crystal, functional, remark, "effective gate work function φ_m,eff [eV]"
CrPb on amorphous Al2O3, DFT (r2SCAN), a learned potential made the glass; this method failed a lab check: effective work function on HfO₂, 4.324